Compound  Space group  Case  Functional  Result
Al$_3$InSb$_4$  P3m1  -  PBEsol  lowest ω$_{opt}$(Γ) (< 0 if imaginary) 31.29 cm^-1
BaCuLaSe$_3$  Cmcm  on the lattice of BaYCuSe3  PBEsol0  lowest ω$_{opt}$(Γ) (< 0 if imaginary) 43.88 cm^-1
In2Bi2Se5  P-3m1  -  HSEsol  calculated energy gap 0.0 eV
AgPSr  P$\bar{6}$m2  -  PBEsol  DOS near E$_F$ (about ±0.2 eV) 0.202 states/eV per atom; average band velocity magnitude at E$_F$ 3.586 10⁵ m/s; G$_{Hill}$ 35.63 GPa; E$_{VRH}$ 90.16 GPa; elastic stiffness coefficient c$_{11}$ 140.8 GPa; elastic stiffness coefficient c$_{12}$ 59.89 GPa